Simulation summary

Ga on C's site in 4H-SiC (P63mc) (on the 2b site with 4 Si neighbours at a mean 1.88 Å) was studied in r2SCAN, where its shortest Ga–Si bond length, q = +3 equals 2.23 Å, its Ga displacement from the ideal lattice site, charge state +3 equals 0.06 Å, its shortest Ga–Si bond length, q = 0 equals 2.15 Å, its Ga displacement from the ideal lattice site, charge state 0 equals 0.04 Å, its shortest Ga–Si bond length, q = -1 equals 2.13 Å and its Ga displacement from the ideal lattice site, charge state -1 equals 0.00 Å.